Computed values

isolated graphene monolayer, one impact of a neutral 15 eV Ar atom, incident along the normal, aimed at a point 0.1 Å from the highest C atom, on a line that passes 0.10 Å from C at the top and 1.36 Å from C at the top, slab at 0 K
functional: r2SCAN molecular dynamics
remark: not checked against measurements; one trajectory, not a mean
number of broken bonds remaining in the slab: 0.00

alpha-aluminum oxide, Hg-for-Al substitution, charge +2, spin 1/2, about C1 symmetry, nucleus: Al with 6 O at 1.84 to 1.99 Å, 1.87 Å from the atom with the most spin
functional: DD-PBE0 on HSE06 geometries
remark: the isotropic part lacks core polarization
²⁷Al isotropic hyperfine coupling constant: -10.8 MHz
axial part b of the aluminum-27 hyperfine interaction (A∥ = A$_{iso}$ + 2b): 1.03 MHz

wurtzite ZnO alloyed with Li and In at 16.7% and 16.7% of the cation sites, respectively, 0 GPa, one Zn$_{32}$Li$_{8}$In$_{8}$O$_{48}$ quasirandom supercell, lowest of the unconstrained ferroelectric switching paths found, 48 formula units
functional: HSE06 on r2SCAN+rVV10 geometries
remark: not checked against measurements
polarization reversal barrier: 32.5 meV per formula unit

α-cristobalite SiO$_{2}$(101) surface with 4.9 single silanol groups per nm², band of the O-H stretch of weakly hydrogen-bonded OH bonded to Si (the lower in wavenumber of 2 such; 2 modes per cell) at the reacting site before the step O-H* + SiMe3Cl → O-SiMe2Cl* + CH4, computational cell 1.6 nm² in area
functional: r2SCAN+rVV10
remark: such values missed their lab check in r2SCAN+rVV10
harmonic freq. (intensity-weighted avg.): 3696 cm⁻¹
harmonic wavenumber after deuteration (H → D): 2692 cm⁻¹